According to PBEsol, orthorhombic BiOF [Pbcm, orthorhombic] has an energy relative to the P4/nmm structure of -3.06 meV/atom.
According to PBE+D3(BJ), WS3 [P4/ncc] has an energy relative to the P4/nmm structure of -285.9 meV/atom.
According to PBE+D3(BJ), cubic AgI [F-43m, cubic] (started as I-4m2) has an energy relative to the P4/nmm structure of 10.90 meV/atom.